## dissociative electron attachment to gas-phase BOF yielding F⁻ and BO
PBE0-D3(BJ)//ωB97X-D3(BJ) results
remark: not checked against measurements
0 K thermochemical threshold energy: 3.58 eV

## metal-ferroelectric-metal stack of (001)-oriented P4mm PbTiO₃ and Pt(001) electrodes at zero bias, 17 cation planes thick, ending in TiO2, fcc Pt strained to fit the film, abrupt single-domain model, with Zr in place of all the outermost cations at its top interface, at the bottom electrode
r2SCAN+rVV10 results
remark: this method missed its lab check; a band edge is near the Fermi level in r2SCAN+rVV10, so carriers may spill into the film; includes any change in the interface's bonding
switching-induced shift of the electron injection barrier (P away from minus toward the electrode): 0.53 eV
change in electron Schottky barrier height on polarization reversal, scaled to a thick film (P away from minus toward the electrode): 0.50 eV
λ_eff: 0.024 angstrom

## ditantalum boride (I4/mcm, No. 140), structure optimized with r2SCAN
r2SCAN with spin–orbit coupling + Boltzmann transport with a constant relaxation time results
remark: the same calculation in r2SCAN missed its lab check on Hall coefficients for a constant mean free path; the lattice has imaginary phonons at 295 K in one or more functionals; so anisotropic that a polycrystal's value can lie far from the mean
low-field ordinary Hall constant at 295 K for a field applied along the a direction (positive if hole-like): -0.771 ×10⁻¹⁰ m³/C
ordinary Hall resistivity per unit field ρ_H/B at 295 K for weak B along c (negative for electron-like conduction): 3.15 ×10⁻¹⁰ m³/C
directionally averaged low-field Hall coefficient R_0 at T = 295 K: 0.536 ×10⁻¹⁰ m³/C

## gas-phase dissociative ionization e⁻ + AcOtBu → (CH3)3COC(O)CH2 + H⁺ + 2 e⁻, parent molecule: tert-butyl acetate
ωB97M-V//ωB97X-D3(BJ) results
0 K thermochemical threshold energy: 17.64 eV

## the gas-phase dissociation Si3Cl8 → SiCl3SiClSiCl3 + Cl, parent molecule: octachlorotrisilane
B2GP-PLYP-D3(BJ)//ωB97X-D3(BJ) results
remark: not checked against measurements
ΔE_diss(0 K): 4.42 eV

## amorphous InGaZnO₄, Zn atom (bonded to 4 O; 3.46 Å from the defect) at an O vacancy holding one H (charge -1; as H on metal; the missing O was bonded to 3 In and 1 Ga; nearest metals In at 1.6 Å, In at 1.8 Å, In at 2.2 Å, Zn at 3.5 Å and Ga at 3.6 Å)
r²SCAN results
remark: such values missed their lab check; a learned potential made the glass; metals trap two of the electrons, and in HSE06 such forms are almost never as stable as charge +1
⁶⁷Zn C_Q: -14.2 MHz
asymmetry parameter η of the electric field gradient tensor: 0.60

## the aqueous cleavage of the Si-N bond of Si(NH2)3-NHSiH3 (a cluster model of silicon nitride) by water (helped by ethylenediamine), 3 further explicit waters, etchant at 1 mol/L, associative path
LC-ωPBE-D3(BJ)/SMD//B3LYP-D4 results
remark: this method missed its lab check; probably overstates the barrier, as another protonated group would leave first; ωB97M-V's Si-N barriers are far below those from measured etch rates
free energy of activation ΔG_act (25 °C, max. rise from reactants or any prior minimum): 65.5 kJ mol⁻¹
per-bond log10 TST rate (rate in s⁻¹) for 1 M etchant at T = 25 °C: 1.3

## CH₃CHC(O)CCHCHC/Ir(111)
rev-vdW-DF2 results
remark: this method missed its lab check
formation energy referenced to gas-phase CH₄, H₂O and H₂: 6.68 eV

## copper dialuminide (I4/mcm, No. 140), vacancy-mediated migration of Pd, substitutional on the Al site, paired with V_Al
r²SCAN results
remark: this method missed its lab check
diffusion activation energy at constant vacancy concentration: 0.70 eV

## reaction 2 TiSi(s) + Si2H6(g) → 2 TiSi2(s) + 3 H2(g)
rev-vdW-DF2 results
remark: not checked against measurements
reaction energy from total electronic energies: -0.76 eV
reaction Gibbs energy at 200 °C with all gaseous species at partial pressures of 1 bar: -1.79 eV
reaction Gibbs energy at 300 °C with all gaseous species at partial pressures of 1 bar: -1.98 eV
reaction Gibbs energy at 400 °C with all gaseous species at partial pressures of 1 bar: -2.17 eV

## the reaction CH3NCH2* + O* → CH3NCH* + OH* on W(110)
rev-vdW-DF2 results
r(C···H) of the scissile bond in the transition structure: 1.56 angstrom
H–O distance in the transition state, forming bond: 1.22 angstrom
ν‡ (magnitude of the imaginary frequency, fixed slab): 1364 1/cm
q_ads(TS), net Bader charge: -1.83 e
change in forward activation energy on including zero-point energy: -0.10 eV

## amorphous In-Ga-Zn-O (In:Ga:Zn = 5:1:3), Zn atom (bonded to 4 O at 1.93 to 2.11 Å), defect-free quenched configuration #2
r²SCAN results
remark: such values missed their lab check; a learned potential made the glass
⁶⁷Zn C_Q: 29.5 MHz
asymmetry parameter η of the electric field gradient tensor: 0.40